amorphous In-Ga-Zn-O (In:Ga:Zn = 5:1:3), O atom (bonded to 1 In, 1 Ga and 1 Zn at 1.83 to 2.13 Å), defect-free, melt-quenched sample 5
functional: r2SCAN with semicore states
remark: such values missed their lab check; a learned potential made the glass
oxygen-17 quadrupolar coupling C_Q: 4.35 MHz

gaseous MoCpCl3
functional: ωB97M-V//ωB97X-D3(BJ)
ground-state spin multiplicity: 3

bromellite (BeO), Bi on the Be site, under the most favourable growth conditions for the dopant, Δμ_Bi = 0 eV and Δμ_Be = -3.81 eV relative to the elemental phases
functional: r2SCAN with HSE06 band edges
remark: not converged with the cell's size; not checked against measurements
E_f(q = +1, E_F = E_VBM): 2.79 eV
E_f(q = 0, E_F = E_VBM): 9.19 eV
E_f(q = -1, E_F = E_VBM): 16.20 eV
E_f(q = -2, E_F = E_VBM): 23.96 eV
energy of defect formation with the Fermi level at the gap centre: 7.58 eV

non-crystalline Ga2O3, Ga atom (bonded to 4 O at 1.80 to 1.86 Å), defect-free, melt-quenched sample 8
functional: LAK on r2SCAN geometries
remark: such values missed their lab check; a learned potential made the glass
⁷¹Ga QCC (C_Q): -19.6 MHz

bare, unpassivated (001) surface of the monoclinic polymorph of HfO2, C atom (bonded to 3 H and C; one of 4 alike) of intact adsorbed Si(OEt)4, coverage = 0.95/nm2
functional: r2SCAN ΔSCF on r2SCAN+rVV10 geometries
remark: not checked against measurements; the surface is metastable, as it has a lower form; partly dissociated, with a bond stretched by over 18%; at best metastable, as a reacted form is lower
ΔE_B(C 1s) versus C bonded to 3 H and C in Si(OEt)4 vapour: 0.00 eV
initial-state part of the C 1s shift (relative to C bonded to 3 H and C in gaseous Si(OEt)4): 0.89 eV
final-state (screening) part of the C 1s shift (relative to C bonded to 3 H and C in gaseous Si(OEt)4): -0.89 eV

2D α-In2Se3-like GaInSe2Te with the bottom-to-top atomic sequence Se-Ga-Te-In-Se, the polar form is the one with its fourfold metal below, lowest form kept from a search in a 3×1 cell, on the polar form's lattice, space group P1
functional: r2SCAN+rVV10
remark: not checked against measurements; rough, as the gap is nearly or fully closed; only roughly relaxed, and may have returned to the polar or another known form
magnitude of ΔV across it: 0.31 V
thickness t between the top and bottom planes of atoms: 7.60 angstrom

second transition state in the aqueous cleavage of the Sc-O bond of Sc(OH)2(H2O)-OSi(OH)3 (a cluster model of a silicate of Sc) by HF2⁻, 3 further explicit waters, etchant at 1 mol/L, a path on which the metal first binds the new group; at this point: Sc-F forms
functional: ωB97M-V/SMD//B3LYP-D4
Wiberg bond order (WBO) of the scandium–oxygen bond to the leaving group: 0.59
IAO charge on the central Sc atom: 1.38 e
charge of the departing O atom in the intrinsic atomic orbital basis: -1.03 e
WBI(Sc–F, forming): 0.06

the reaction MoF5* + H* → MoF4* + HF* on Si-terminated Mo3Si(110) precovered with 14.8 H per nm², 1.35 nm² cell
functional: harmonic transition-state theory on r2SCAN+rVV10//rev-vdW-DF2
remark: the same calculation in rev-vdW-DF2 missed its lab check on clean surfaces' barriers; the layer rearranges into a higher form than its reference, and a lower one may exist; it may split as it lands; only an estimate, as no saddle converged; may be too fast, as any rise to the separated fragments isn't counted
log10 k_fwd (s⁻¹ per site, unit coverages) at 200 °C: -7.1
log10 k_fwd (s⁻¹ per site, unit coverages) at 300 °C: -3.4
log10 k_fwd (s⁻¹ per site, unit coverages) at 400 °C: -0.7

amorphous BN (sp²-bonded) containing one interstitial Sc atom, charge state +1, E_F at midgap, averaged over the lowest-energy site of each cell
functional: DD-PBE0 on r2SCAN geometries
remark: not checked against measurements; the glass is a bond-switching model; the guest binds to a flaw of the glass in some cells; an electronic state is unsure; the glass settled further in some cells
E_sol (ref. free Sc atom): -7.25 eV

otherwise H-covered diamond(111), reaction BH2* → BH* + H* (decomposition of an adsorbed fragment; the group's H moves to a surface C atom that is two bonds from its site) at two neighbouring top atoms (C-BH2 and bare C), 0.88 nm² cell
functional: HSE06-D3(BJ)//r2SCAN+rVV10
remark: r2SCAN+rVV10 missed its lab check on barriers
activation energy: 1.00 eV
energy barrier in the reverse direction: 0.93 eV

AlN, Be–C defect pair (Be_Al–C_N), most stable configuration of each charge state
functional: r2SCAN
remark: the pair may not be bound; its two charges lie on unlike sites or axes; not checked against measurements
charge-state transition level (-1/-2) referenced to the VBM: 2.40 eV
pressure coefficient of ε(-1/-2) − E_V: 3 meV/GPa
pressure derivative of the (-1/-2) level depth below the conduction-band minimum: 39 meV/GPa

gas-phase reaction between Zn(C2H5)2 and CH3 yielding Zn(C2H4)(C2H5) and CH4 by abstraction
functional: CCSD(T)//ωB97X-D3(BJ)
remark: the same calculation in ωB97M-V missed its lab check on activation energies; its basis overbinds saddles with such heavy atoms, so the barrier is probably too low
Δ‡H at 298 K (doublet PES, referenced to separated reactants): 44.9 kJ mol⁻¹

monoclinic polymorph of Hf0.5Zr0.5O2 (space group P21/c), -1% biaxial strain relative to the polar phase's (101) plane, lowest-energy orientation for this phase, one Hf16Zr16O64 SQS cell
functional: HSE06 on r2SCAN+rVV10 geometries
remark: not checked against measurements; the monoclinic phase is strongly distorted
energy of the highest filled state with respect to the polar Pca2_1 film's, with the anions as the alignment reference: -0.19 eV
CBM relative to the polar Pca21 film's CBM, anion-aligned: 0.13 eV

ZrHfO4 [Pc], Ti–H defect pair (Ti_Hf–H_i), polar orthorhombic phase, Hf and Zr in alternate (001) planes, charge -2, spin 1/2, about C1 symmetry, nucleus: Zr with 7 O at 2.05 to 2.25 Å, 3.42 Å from the atom with the most spin
functional: PBEsol on HSE06 geometries
remark: hardly checked against measurements for such a metal; the isotropic part is numerically unsure by about 3 MHz; the isotropic part lacks core polarization
isotropic hyperfine parameter a for zirconium-91: -4.16 MHz

a-GaZnO (Ga:Zn = 1:2), O atom (bonded to 1 Ga and 3 Zn; to 1 Ga and 2 Zn without the defect; 3.73 Å from the defect) at interstitial H (charge +1; as a hydroxyl; nearest metals Zn at 2.4 Å, Zn at 2.4 Å, Zn at 2.4 Å, Ga at 2.6 Å and Zn at 2.8 Å)
functional: HSE06 on r2SCAN geometries
remark: such values missed their lab check; a learned potential made the glass; includes a lasting rearrangement of the glass
oxygen-17 quadrupolar coupling C_Q: -2.37 MHz

reaction AlCl3* → AlCl2* + Cl* on Al-terminated RuAl(100) precovered with 1.9 dmbd per nm², 1.61 nm² cell, dmbd: 2,3-dimethylbutadiene
functional: optB88-vdW//rev-vdW-DF2
remark: the same calculation in rev-vdW-DF2 missed its lab check on clean surfaces' barriers; the saddle has no imaginary mode on a rigid slab; the layer rearranges into a higher form than its reference, and a lower one may exist; the clean surface's cell may differ in width; the clean surface's value is doubtful
ΔΔE_TS (covered − clean, each vs. gas phase): 0.50 eV

protolytic cleavage of a ligand from MoCl5 by CH3C(O)OH yielding Mo(CH3C(O)O)Cl4 and HCl in the gas phase
functional: PBE0-D3(BJ)//ωB97X-D3(BJ) (ωB97X-V for some structures)
remark: the same calculation in ωB97M-V missed its lab check on transition metals' reaction enthalpies
heat of reaction ΔH at 298 K: -17.8 kJ mol⁻¹

gas-phase reaction Ti(NHtBu)(OMe)3 → Ti(OMe)3 + NHtBu
functional: a collision-limit estimate on CCSD(T)//PBE0-D3(BJ)
remark: not checked against measurements
upper limit of log10 k∞ (k∞ in s⁻¹) at 200 °C: -15.9
upper limit of log10 k∞ (k∞ in s⁻¹) at 300 °C: -9.5
upper limit of log10 k∞ (k∞ in s⁻¹) at 400 °C: -5.0

initially bare β-Si3N4(10-10), then modified (added HF: 0.8 per nm²), recoil ejection of H from the surface, H recoil perpendicular to and away from the surface, site 1.33 Å below the outermost atom, 1 H–N surface bond, cell area 1.32 nm², 0 K
functional: RPBE on r2SCAN geometries
remark: not checked against measurements
energy cost of removing a neutral hydrogen atom with all atomic positions fixed: 3.90 eV

Si-doped t-Hf0.25Zr0.75O2 (P42/nmc, 6.25% Si on cation sites), zero stress, one Zr23Hf7Si2O64 special quasirandom structure (SQS)
functional: HSE06
remark: not checked against measurements; the tetragonal cell is distorted, and is tetragonal only on average
calculated energy band gap (counting any defect levels): 5.83 eV

α-cristobalite SiO2(101) surface with 4.9 single silanol groups per nm², band of the Si-O stretch of O bonded to Hf and Si (mixed with the Hf-O stretch of O bonded to Hf and Si; one mode per cell) at the reacting site after the step O-HfCl3* + H → O-HfCl2* + HCl (earlier: HfCl4 binds at O-H and loses Cl as HCl), 1.6 nm² surface cell
functional: rev-vdW-DF2
remark: the product may have lower forms
average bond length for the stretching mode: 1.622 angstrom

the reactant complex of the gas-phase abstraction Pt(CH3)3Cp + NH2 → Pt(CH2)(CH3)2Cp + NH3, doublet
functional: ωB97M-V//ωB97X-D3(BJ)
remark: not checked against measurements
H(298 K) − ΣH(free reactants, 298 K): -9.1 kJ mol⁻¹

hydroxylated anatase TiO2(001), with 4.7 terminal OH per nm², I atom (in I3Ti; bonded to Ti; accepting an H bond from O; one of 3 alike) of the adsorbed product of the step O-H* + TiI4 → O-TiI3* + HI, coverage 0.78 per nm²
functional: HSE06 ΔSCF on r2SCAN+rVV10 geometries
remark: not checked against measurements; the real surface's full reconstruction is left out; the product may have lower forms
core-level I 3d5/2 binding-energy shift (relative to I bonded to Ti in gaseous titanium tetraiodide): -1.77 eV

As-doped CdTe (F-43m, 9.0×10²⁰ cm⁻³, 6.25% of Te sites substituted), periodically arranged neutral impurities, cell dimensions from r2SCAN+rVV10 for the undoped crystal, no spin-orbit interaction
functional: r2SCAN
remark: not checked against measurements
VBM position above E_F: 0.174 eV
distance of the Fermi level below the bottom of the conduction band: 1.286 eV

Rh(CH2CHCH2)(CO) adsorbed on Rh(100)
functional: rev-vdW-DF2
Bader charge on the adsorbate (net): -0.33 e
work function change upon adsorption at one adsorbate per 1.16 nm²: -0.34 eV
upper end of the adsorbate's harmonic vibrational spectrum: 3072 1/cm

CH3NC(CH3)NCH2 on the (001) face of Al/Cu-terminated η2-CuAl in the b < c < a setting
functional: optB88-vdW//rev-vdW-DF2
remark: the same calculation in rev-vdW-DF2 missed its lab check on binding energies
harmonic Gibbs free energy of adsorption at 10 Pa and 200 °C: -2.23 eV
harmonic Gibbs free energy of adsorption at 10 Pa and 300 °C: -1.91 eV
harmonic Gibbs free energy of adsorption at 10 Pa and 400 °C: -1.60 eV

interstitial Hf in amorphous Ru72B28, optimized from starting points in the largest free-volume pockets, avg. over sites
functional: RPBE on r2SCAN geometries
remark: not checked against measurements; a learned potential made the glass
E_sol (ref. bulk Hf): -0.60 eV
solution energy at the transition state of the lowest-barrier hop (bulk Hf reference): 1.25 eV

heavily phosphorus-doped SnO2 (P42/mnm) with 2.08% tin-site substitution (5.7×10²⁰ cm⁻³), neutral dopants in a periodic supercell, undoped r2SCAN lattice parameters, without SOC
functional: r2SCAN
remark: the same calculation in HSE06 missed its lab check
calculated doping-induced band gap change between the host-like band edges: -0.171 eV

wurtzite GaN [P63mc], Mo on Ga's site, charge +1, spin 1, about C3v symmetry, nucleus: N with 4 Ga at 1.93 to 1.96 Å, 4.49 Å from the atom with the most spin, mean of 6 alike
functional: PBEsol on HSE06 geometries
isotropic part of the nitrogen-14 hyperfine tensor: 0.66 MHz
¹⁴N dipolar HFCC A_dip (A∥ = A_iso + 2A_dip): 0.11 MHz
¹⁴N nuclear quadrupole coupling constant: -0.07 MHz
integrated spin magnetization in the atom's Voronoi volume: 0.003 electrons

N on O's site near the interface of amorphous SiO2 on amorphous InGaZnO4, 1.3 Å into the amorphous InGaZnO4 from interface 1, at a site bonded to 1 Ga + 2 In
functional: r2SCAN
remark: one site in one model; a metastable level in HSE06; the glass itself may hold the carrier; includes a wider rearrangement of the stack; an unsure charge correction; the same calculation in HSE06 missed its lab check
thermodynamic transition level ε(+4/0) relative to the valence band maximum of amorphous InGaZnO4: 0.95 eV

the reaction SiH3Cl* → SiH2Cl* + H* on Si-terminated tetragonal MoSi2(112) precovered with 4.0 PF3 per nm², 1.24 nm² cell
functional: harmonic transition-state theory on optB88-vdW//rev-vdW-DF2
remark: the same calculation in rev-vdW-DF2 missed its lab check on clean surfaces' barriers; the layer has a lower arrangement that the search missed; the search may have missed a lower arrangement of the layer
log10 of the probability of reaction per impinging gas molecule at 300 °C, provided the layer does not block it: -3.6

a-InZnO (In:Zn = 1:2), O atom (bonded to 1 In and 3 Zn; to 2 In and 2 Zn without the defect; 2.64 Å from the defect) at interstitial H (charge -1; as a hydroxyl; nearest metals Zn at 2.2 Å, Zn at 2.4 Å, Zn at 2.5 Å, In at 2.7 Å and In at 2.7 Å)
functional: LAK on r2SCAN geometries
remark: such values missed their lab check; a learned potential made the glass; metals trap two of the electrons, and in HSE06 such forms are almost never as stable as charge +1; includes a lasting rearrangement of the glass
oxygen-17 quadrupolar coupling C_Q: 2.96 MHz